Computed values

- AuPtTi (space group P4/nmm), (100) slab, film thickness 10.1 Å: r2SCAN electronic DOS in a window of about ±0.2 eV centered on the Fermi energy 0.702 states/eV per atom
- Ag4Au5 (space group I4/mmm), (100) slab, film thickness 8.6 Å: PBEsol electronic DOS in a window of about ±0.2 eV centered on the Fermi energy 0.324 states/eV per atom
- ZnZr2Y (space group P4mm), (110) slab, film thickness 7.0 Å: PBEsol electronic DOS in a window of about ±0.2 eV centered on the Fermi energy 1.370 states/eV per atom
- ordered Zr0.5Ti0.5Si (space group Pmn21), (100) slab, film thickness 3.7 Å: LDA electronic DOS in a window of about ±0.2 eV centered on the Fermi energy 0.760 states/eV per atom
- PtBa4P, thin (001)-oriented layer, around 10 Å in thickness, indices relative to the ordered structure's axes: HSEsol electronic DOS in a window of about ±0.2 eV centered on the Fermi energy 0.715 states/eV per atom
- Ru2NiAl3 (space group P4/mmm), (101) surface, 8.4 Å film: SG4 electronic DOS in a window of about ±0.2 eV centered on the Fermi energy 0.649 states/eV per atom
- AlAg (space group Pmmn): r2SCAN electronic DOS in a window of about ±0.2 eV centered on the Fermi energy 0.222 states/eV per atom, average band velocity magnitude at EF 8.896 10⁵ m/s
- CoRu4Ta2Ti3 (space group P4mm): PBEsol electronic DOS in a window of about ±0.2 eV centered on the Fermi energy 0.886 states/eV per atom, GH 80.80 GPa, E_Hill 217.9 GPa, single-crystal elastic constant C11 372.6 GPa, single-crystal elastic constant C12 147.3 GPa, single-crystal elastic constant C13 198.9 GPa
- AuV8 (space group I4/mmm), (101) slab, film thickness 5.8 Å: PBEsol electronic DOS in a window of about ±0.2 eV centered on the Fermi energy 1.653 states/eV per atom
- AgAu4Nb (space group P4/mmm), (110) slab, film thickness 8.1 Å: r2SCAN electronic DOS in a window of about ±0.2 eV centered on the Fermi energy 0.544 states/eV per atom
- ordered Hf0.5Ti1.5CN (space group R3m): r2SCAN+SOC electronic DOS in a window of about ±0.2 eV centered on the Fermi energy 0.318 states/eV per atom
- Cu2AgNi (space group R-3m), (11-20) slab, film thickness 3.9 Å: r2SCAN electronic DOS in a window of about ±0.2 eV centered on the Fermi energy 0.527 states/eV per atom, electron spin polarization in an energy window around EF -40.58 %, max. atomic spin moment ms 0.727 μB
- NiCu2Al2, (0001) film, about 10 Å thick (on the ordered crystal's own axes), with Mg for the outermost Al: WC electronic DOS in a window of about ±0.2 eV centered on the Fermi energy 0.621 states/eV per atom
- Mo2Ru3Ni (space group P3m1): HSE12s electronic DOS in a window of about ±0.2 eV centered on the Fermi energy 0.785 states/eV per atom
- CoBaSi2, thin (100)-oriented layer, slab thickness of about 10 Å, indexed in the ordered cell, Ba atoms nearest the surface replaced with Ca: SOGGA electronic DOS in a window of about ±0.2 eV centered on the Fermi energy 0.776 states/eV per atom
- Al2MnGe (space group Cmcm), (001) slab, film thickness 15.7 Å: HSE06 electronic DOS in a window of about ±0.2 eV centered on the Fermi energy 0.339 states/eV per atom, electron spin polarization in an energy window around EF -1.12 %, max. atomic spin moment ms 3.002 μB
- Pd4Au (space group Immm), (001) surface, 20.8 Å film: vdW-DF-cx electronic DOS in a window of about ±0.2 eV centered on the Fermi energy 1.922 states/eV per atom
- CuEuOSe (space group P4/nmm), (100) slab, film thickness 3.9 Å: HSE06 electronic DOS in a window of about ±0.2 eV centered on the Fermi energy 0.365 states/eV per atom, electron spin polarization in an energy window around EF 74.22 %, max. atomic spin moment ms 6.118 μB
- Zn4AgBa5 (space group P4/mmm), (110) slab, film thickness 5.7 Å: LDA electronic DOS in a window of about ±0.2 eV centered on the Fermi energy 0.842 states/eV per atom
- CuSr2 (space group I4/mcm), (101) slab, film thickness 12.9 Å: HSEsol electronic DOS in a window of about ±0.2 eV centered on the Fermi energy 0.616 states/eV per atom
- Al5Cu4Rh (space group P4/m), (101) slab, film thickness 10.9 Å: PBEsol electronic DOS in a window of about ±0.2 eV centered on the Fermi energy 0.319 states/eV per atom
- NaPoSe2 (space group I41/amd): PBEsol electronic DOS in a window of about ±0.2 eV centered on the Fermi energy 0.224 states/eV per atom
- AlFeMnNb (space group F-43m), (110) slab, film thickness 10.4 Å: r2SCAN electronic DOS in a window of about ±0.2 eV centered on the Fermi energy 0.707 states/eV per atom, electron spin polarization in an energy window around EF -6.51 %, max. atomic spin moment ms 3.300 μB
- AlNiRuMg (space group F-43m), (110) slab, film thickness 16.8 Å: MVS (remark: doubtful) electronic DOS in a window of about ±0.2 eV centered on the Fermi energy 0.567 states/eV per atom